{"formula": "Bi₂TiO₅", "sg": "Cmc2₁", "xc": "r2SCAN+rVV10", "electron effective mass in the lightest direction [mₑ]": 0.45, "largest principal value of the conduction-band effective mass tensor [mₑ]": 1.35, "CB to CB+1 separation ΔE at the CBM k-point [eV]": 0.54, "minimum energy separation to the next conduction band for states near the CBM [eV]": 0.42, "magnitude of the exchange splitting of the conduction band edge [eV]": 0.00, "hole effective mass in the lightest direction [mₑ]": 0.87}
{"formula": "ZrTa2C2", "sg": "R-3m", "case": "(0001) surface", "xc": "DFT-r2SCAN", "surface energy [J/m2]": 3.0}
{"formula": "Mg₇Al₂₂O₄₀", "sg": "Cm", "measured": "Mg0.7Al2.2O4 (alloy, spinel, Fd-3m): static permittivity 7.7 (ceramic, microwave frequency)", "xc": "r2SCAN0", "static dielectric constant κ": 8}
{"formula": "NpPu₆O₁₂", "sg": "R3̄", "xc": "Meep, on r2SCAN", "wire-grid extinction ratio (ER) at λ = 248 nm [dB]": 11.9, "wire grid polarizer transmission (248 nm) [%]": 66}
{"formula": "K2Mg2Si2O7", "sg": "P-31m", "xc": "DFT-HSE06", "calculated direct band gap [eV]": 7.08}
{"formula": "YZnSi", "sg": "P6₃/mmc", "xc": "DFT-r2SCAN", "density [g/cm3]": 5.17, "formation energy ΔEcp relative to the most competing phases [meV per atom]": 8, "cohesive energy per atom [eV/atom]": 4.14, "N(EF) [per eV per atom]": 0.44}
{"formula": "Mg₂NiTa₂O₈", "sg": "C2/c", "xc": "HSE06, on the structure from r2SCAN+U, of the electrons alone, at long wavelengths", "birefringence magnitude": 0.068, "index of refraction": 1.975}
{"formula": "Mg₂Nb₂VO₈", "sg": "C2/c", "xc": "r2SCAN+U", "lowest optical phonon frequency ω_opt(Γ) [cm⁻¹]": 104}
{"formula": "Au2SiO3", "sg": "Cmcm", "case": "(110) surface", "xc": "DFT-r2SCAN", "ionization potential (IP) [eV]": 5.9}
{"formula": "Sr5Sn2P6", "sg": "Pbam", "xc": "r2SCAN+rVV10", "r2SCAN-BTE κl ∥ a at 300 K [W/mK]": 2.32, "component of the lattice thermal conductivity tensor along b at 300 K (DFT-r2SCAN, BTE) [W/mK]": 2.31, "κL along c at 300 K (r2SCAN-BTE) [W/mK]": 4.65, "thermal-conductivity-weighted median phonon mean free path at 300 K from r2SCAN BTE calculations [nm]": 33.5, "κL (avg., isotopically pure, 300 K, r2SCAN-BTE) [W/mK]": 3.12, "r2SCAN BTE 4ph share of heat-carrying phonon scattering at T = 300 K [%]": 6.2}
{"formula": "Mg2SeS", "sg": "P-4m2", "case": "temperature: 300, grain: 20, mass of: Mg, mass: 65.4", "xc": "Boltzmann equation in r2SCAN, with Mg's mass set to 65.4", "mean LTC at 300 K and 20 nm grain size from BTE calculations with the r2SCAN meta-GGA after changing one element's atomic mass [W/mK]": 3.98}
{"formula": "La₃MoO₇", "sg": "Pmn2₁", "xc": "r2SCAN+U", "density [g/cm3]": 6.33, "formation energy ΔEcp relative to the most competing phases [meV per atom]": 6}
{"formula": "ZnIn₂SnO₆", "sg": "R3", "xc": "r2SCAN, harmonic", "max. phonon freq. (r2SCAN) [cm⁻¹]": 653, "lowest r2SCAN phonon frequency at zone-boundary points q = G/2 (negative if imaginary) [cm⁻¹]": 83, "upper edge divided by lower edge of the lowest-frequency gap in the r2SCAN phonon spectrum (set to 1 without a gap)": 1.04, "1D u_rms(In) at 0 K (r2SCAN) [Å]": 0.0327, "indium phonon band centre ωav (r2SCAN) [cm⁻¹]": 174, "mean force constant of In (r2SCAN) [N/m]": 266}
{"formula": "Ca₂AsBr", "sg": "R3̄m", "xc": "derived from AMSET without the carriers' screening of phonons (r2SCAN's bands fitted to HSE06's, with spin-orbit coupling), and from the phonons' Boltzmann equation (r2SCAN+rVV10)", "figure of merit zT at 900 K and optimal hole doping, with κl scaled from its 300 K value": 0.529}
{"formula": "ottemannite Sn₂S₃", "sg": "Pnma", "xc": "a thermal average over PBEsol's bands (fitted to HSE06's)", "HSE06 hole conductivity mass m*_cond [mₑ]": 0.938}
{"formula": "Zn₅Te₄S", "sg": "Imm2", "xc": "DFT-r2SCAN", "density [g/cm3]": 5.43, "formation energy ΔEcp relative to the most competing phases [meV per atom]": 31, "cohesive energy per atom [eV/atom]": 2.56}